| formula | symmetry | case | theory | cleaving energy [J/m^2] |
|---|---|---|---|---|
| WSTe | R3m | sheet, 4 layers | PET-OMat-S+D3(BJ) (machine-learned potential) | 0.62 |